DFT-r2SCAN predicts that Y substituting for Sc (site 2 of 4) in Sc6CoAg2 [Amm2] (1 in 18) (remark: doubtful: the cells may differ in a second way, such as a distortion that only some of them made, so their differences needn't come from the stated change) has a unit cell dimension a of 3.604 Å, a b-axis lattice constant of 13.21 Å, a c-axis length of 8.037 Å, an avg. dopant–NN distance (2 neighbors) of 2.895 Å and a relative variation of the volume per atom of 1.776 %.
DFT-r2SCAN predicts that La2AlSi [#38] has a D(E) averaged from about 0.4 eV below to about 0.4 eV above E_F of 0.798 states/eV per atom.
DFT-HSE06 predicts that Ac2SH4 [#166] has a calculated largest E_g near the Fermi energy of 3.441 eV and a calculated E_gap (HOMO-LUMO) of 3.441 eV.
SOGGA gives a neutral Ir vacancy defect in Mo3Ir2Cu3 [#155] (32 atoms/cell) a D(E) averaged from about 0.4 eV below to about 0.4 eV above E_F of 0.736 states/eV per atom.
DFT-r2SCAN predicts that Mg3CdZn2Se6 [#8] has a unit cell dimension a of 15.39 Å, a b-axis lattice constant of 4.157 Å and a c-axis length of 9.908 Å.
HSE12s gives a neutral As vacancy in a sheet of SiAsS (36-atom cell) a calculated largest E_g near the Fermi energy of 0.718 eV, a calculated E_gap (HOMO-LUMO) of 0.544 eV, a cell spin magnetic moment of 1 Bohr magnetons and a maximum spin magnetic moment on a single atom of 0.083 Bohr magnetons.
WC predicts that a C substitutional on N (next to 3 Ta and 3 V) in Ta2NbVN4 [#187] (1 out of 16) (remark: doubtful: it includes the strain energy of another functional's geometry) has an energy of substitution of 2.3 eV.
HISS gives the (100) surface of NaLi2CrO4 [I-42m] (5.0 Å film) a magnetization M of 0.1 μB per atom.
DFT-PBEsol gives a Pd substitutional on Cu in LaCuO3 [#74] (1 out of 8) a D(E) averaged from about 0.4 eV below to about 0.4 eV above E_F of 0.274 states/eV per atom.
DFT-r2SCAN predicts that Y3Mn4Sn4 [Immm] has a volume per atom of 23 A^3/atom.
PBEsol+DMFT predicts that the (11-20) surface of Ti2Cr2CN3 [R-3m] (7.4 Å film) has a highest long-lived on-site d-electron moment in the paramagnetic (PM) phase of 1.027 Bohr magnetons, a largest unscreened (instantaneous) d-shell local moment of 2.135 Bohr magnetons and a m*/m_band of 1.661.
PBEsol+D3(BJ) gives a neutral native Ga interstitial in GaBP2 [#6] (supercell size: 24 atoms, reference: pure elements) (remark: doubtful: it includes the strain energy of another functional's geometry) an E_form of 3.8 eV.
DFT-HSE06 gives ZrTa2 [#227] a D(E) averaged from about 0.4 eV below to about 0.4 eV above E_F of 1.736 states/eV per atom.
r²SCAN+rVV10 predicts that an As substitutional on S (next to 1 Mn and 2 Ni) in a sheet of MnNiS4 (1 out of 24) (remark: doubtful: it includes the strain energy of another functional's geometry) has an energy of substitution of 1.1 eV.
DFT-PBEsol predicts that Tl substituting for Hg in stannite Cu2HgGeTe4 [I-42m] (1 in 4) has an energy of substitution of 0.4 eV.
DFT-HSE06 gives Sb substituting for Si in Ga2SiS [I-42d] (10% Sb) a calculated largest E_g near the Fermi energy of 2.026 eV and a calculated E_gap (HOMO-LUMO) of 0.000 eV.